First-principles data

Crystal & Case & Method & Remark & Result \\
\hline
Ru (0001), bare & reaction AlMe3 → AlMe2* + Me* (AlMe3 = trimethylaluminium) at a full inhibitor layer of bis(dimethylamino)dimethylsilane (bound by SiMe2(NMe2)2 → SiC6H17N2* + ½ H2; 1.9 per nm²), less one molecule per cell,, 1.57 nm² periodic slab model & rev-vdW-DF2//r²SCAN+rVV10 & not checked against measurements; an unconfirmed saddle & E_TS − E(separated reactants) -1.90 eV \\
the reaction CH3C(N)NCHO* → CH3C(N)NCO* + H* on Cu(111) & - & harmonic transition-state theory on optB88-vdW//rev-vdW-DF2 & the same calculation in rev-vdW-DF2 missed its lab check on barriers & base-10 logarithm of the forward reaction rate constant in s⁻¹ at 200 °C 3.7; base-10 logarithm of the forward reaction rate constant in s⁻¹ at 300 °C 5.5; base-10 logarithm of the forward reaction rate constant in s⁻¹ at 400 °C 6.9; log10 of the reverse reaction rate per site in s⁻¹ at unit coverages and 300 °C 7.7 \\